DFT results

HfS2 (P-3m1) with V on 11.1% of the Hf sites (1.7×10²¹ cm⁻³), bulk layered crystal, periodic array of neutral dopants, at the undoped r2SCAN+rVV10 lattice, no spin-orbit coupling by r2SCAN on r2SCAN+rVV10 geometries (remark: not checked against measurements; the valence band edge is ill-defined) -> calculated mean energy of the second-lowest majority-spin V d level in the gap (above the valence band edge) 0.65 eV, calculated bottom of the second-lowest majority-spin V d level in the gap (above the valence band edge) 0.55 eV, calculated top of the second-lowest majority-spin V d level in the gap (above the valence band edge) 0.68 eV, filling of the second-lowest majority-spin V d level in the gap 0.0 %, share on V of the second-lowest majority-spin V d level in the gap 79 %
4H polytype of SiC (P6₃mc) in which vanadium occupies 1.56% of the silicon sites (7.6×10²⁰ dopants per cm³), periodic array of neutral dopants, site beside 4 C (quasi-cubic), at the undoped r2SCAN lattice, site symmetry m, no spin-orbit coupling by TASK on r2SCAN geometries (remark: not checked against measurements; another form is close in energy, and other methods may prefer it) -> calculated mean energy of the second-lowest majority-spin V d level in the gap (above the valence band edge) 1.91 eV, calculated bottom of the second-lowest majority-spin V d level in the gap (above the valence band edge) 1.88 eV, calculated top of the second-lowest majority-spin V d level in the gap (above the valence band edge) 1.94 eV, filling of the second-lowest majority-spin V d level in the gap 0.0 %, share on V of the second-lowest majority-spin V d level in the gap 85 %
monoclinic Ga2O3 (β phase, C2/m) with a substitutional V density of 6.3×10²⁰/cm³ (1.67% of the Ga lattice sites), periodic array of neutral dopants, site beside 6 O, at the undoped r2SCAN lattice, no spin-orbit coupling by LAK on r2SCAN geometries (remark: not checked against measurements) -> calculated mean energy of the second-lowest majority-spin V d level in the gap (above the valence band edge) 2.23 eV, calculated bottom of the second-lowest majority-spin V d level in the gap (above the valence band edge) 2.23 eV, calculated top of the second-lowest majority-spin V d level in the gap (above the valence band edge) 2.24 eV, filling of the second-lowest majority-spin V d level in the gap 100 %, share on V of the second-lowest majority-spin V d level in the gap 85 %